[PBE] Ti4Ni4PtGeSi2 (Pm, No. 6): E_form = -0.7 eV atom⁻¹
[revPBE] TaNb2Ru9 (P4/mmm, No. 123): D(E) averaged from about 0.4 eV below to about 0.4 eV above E_F = 1.139 states/eV per atom